DFT results

Calculations on the band of the antisymmetric deformation of CH3 bonded to C (2 modes per cell) at the reacting site after the step O-SiMe3* + ZnEt2 → O-ZnEt* + SiMe3Et (earlier: SiMe3(NMe2) binds at O-H and loses NMe2 as HNMe2) on Q³ α-cristobalite SiO2(101) surface (4.9 SiOH nm⁻²) (simulation cell of 1.6 nm²) with r²SCAN+rVV10 (remark: not checked against measurements; the product may have lower forms) yield an infrared intensity per cell for polarization perpendicular to the surface of 2.1 km/mol.